Task: estimate the transition-state theory on HSE06-D3(BJ)//r2SCAN+rVV10 with a ωB97M-V cluster correction result for the etch step (*O)3Si(OCH3) + H2O(g) → (*O)2Si(OCH3)(OH) + *OH (H2O breaking the Si-O back bond) on α-cristobalite SiO2(101) with 4.9 OCH3 per nm² (1.63 nm² cell) (remark: r2SCAN+rVV10 missed its lab check on barriers).
Answer: base-10 logarithm of the reaction rate in s⁻¹ per unoccupied site, starting from the gaseous reactant at 1 Torr and 25 °C -22.3, base-10 logarithm of the reaction rate in s⁻¹ per unoccupied site, starting from the gaseous reactant at 1 Torr and 250 °C -12.0, base-10 logarithm of the reaction rate in s⁻¹ per unoccupied site, starting from the gaseous reactant at 1 Torr and 600 °C -6.4, log₁₀ of the surface reaction rate constant k (s⁻¹) from the adsorbed state at 25 °C -17.5, log₁₀ of the surface reaction rate constant k (s⁻¹) from the adsorbed state at 250 °C -5.0 and log₁₀ of the surface reaction rate constant k (s⁻¹) from the adsorbed state at 600 °C 1.6